DFT results

La2Pt3Si in P-1 / r2SCAN / mean atomic volume: 22 Å^3/atom
NiIrP in P4/nmm / r2SCAN / magnetic moment per atom: 0.0 μB/atom
RbNiMoF6 in F-43m / r2SCAN / magnetic moment per atom: 0.6 μB/atom
ZnCoSi2O6 in R3 / r2SCAN+U / maximum local magnetic moment: 2.53 μ_B / net magnetization: 0.00 T / magnetic energy difference ΔE = E_other − EFM (lowest-energy other order): -15 meV per magnetic atom
TlAsCl4 in P-1 / r2SCAN+rVV10 / mean atomic volume: 29 Å^3/atom
K2SiP2 in Ibam / HSEsol / theoretical bandgap energy: 1.9 eV
Na4(O2)(OH)2 in I4/mmm / r2SCAN+rVV10 / magnetic moment per atom: 0.0 μB/atom
K2TlCl3 in Cmcm / r2SCAN+rVV10 / magnetic moment per atom: 0.0 μB/atom